ordered Ga0.875Al0.125Te (space group No. 156) was studied in r2SCAN+D3(BJ), where its enthalpy of formation equals -0.42 eV per atom. Within r2SCAN, Al2NP (space group No. 31) is found to have an enthalpy of formation of -0.92 eV per atom. ordered Ba0.375Sr0.625Si2 (space group No. 6) was studied in PBEsol, where its enthalpy of formation equals -0.35 eV per atom. Within PET-OMat-S (machine-learned potential), SrCdIn (space group No. 12) is found to have an enthalpy of formation of -0.43 eV per atom. Within r2SCAN, Mn4Rh4Bi3Sb (space group No. 215) is found to have an enthalpy of formation of -0.27 eV per atom. Within LDA, IrRu (space group No. 221) (remark: doubtful) is found to have an enthalpy of formation of 0.66 eV per atom. Within LDA, AlIrF6 (space group No. 148) is found to have an enthalpy of formation of -2.59 eV per atom. W2Mo4CoRu3 (space group Amm2) was studied in SevenNet-l3i5 (machine-learned potential), where its enthalpy of formation equals 0.03 eV per atom. PoGa2Se4 (space group No. 87) was studied in PBEsol, where its enthalpy of formation equals -0.44 eV per atom. TaNbSSe3 (space group No. 156) was studied in HSE06+D3(BJ), where its enthalpy of formation equals -1.02 eV per atom. Sc3HfAl2C2 (space group No. 156) was studied in HSE06 (remark: doubtful: it includes the strain energy of another functional's geometry), where its enthalpy of formation equals -0.63 eV per atom. SrLaPt2As2 (space group No. 164) was studied in HSE06 (remark: doubtful: it includes the strain energy of another functional's geometry), where its enthalpy of formation equals -1.35 eV per atom. Zr2PdBi3 (space group No. 115) was studied in r2SCAN+SOC, where its enthalpy of formation equals -0.36 eV per atom. Within HSE06, W2Re (space group No. 65) is found to have an enthalpy of formation of 0.03 eV per atom. Within PBEsol, WMoIrPt (space group No. 47) is found to have an enthalpy of formation of -0.30 eV per atom. MgSn2GeO4 (space group No. 107) was studied in rVV10, where its enthalpy of formation equals -1.61 eV per atom.